{"formula": "CeIr2B2", "sg": "Fddd", "case": "193Ir Mössbauer spectrum", "xc": "r2SCAN", "Ir Mössbauer isomer shift with respect to iridium metal [mm/s]": 1.03}
{"formula": "HfZr8", "sg": "I4/mmm, no. 139", "xc": "r2SCAN", "mean Hf Bader volume [Å3]": 27.0, "mean Zr Bader volume [Å3]": 22.8}